r2SCAN run on Hf2ZnIn, film, in (110) orientation,, approximately 8 Å thick, with Al on the outermost In sites finished: vacuum work function = 3.90 eV
HSE06 run on Nb2MoCo (Fm-3m, no. 225), (110) facet, 8.8 Å slab (remark: doubtful) finished: vacuum work function = 4.43 eV
r2SCAN run on TaNiCu (P-6m2, no. 187), (11-20) facet, 4.1 Å slab finished: vacuum work function = 4.64 eV
LDA run on Ti2VMo2, (0001) film, about 14 Å thick (on the ordered crystal's own axes) finished: vacuum work function = 3.78 eV
PBEsol run on RhAsS (Pmn21, no. 31), (100) facet, 9.1 Å slab finished: vacuum work function = 5.05 eV
r2SCAN+SOC run on SrTl3 (Pm-3m, no. 221), (111) facet, 11.3 Å slab (remark: doubtful: the cells may differ in a second way, such as a distortion that only some of them made, so their differences needn't come from the stated change) finished: vacuum work function = 3.36 eV
LDA run on Cu5In (Cmmm, no. 65), (100) facet, 7.6 Å slab finished: vacuum work function = 4.72 eV
r2SCAN run on Zr2MoN3 (C2/m), (100) surface, 11.4 Å film finished: vacuum work function = 3.62 eV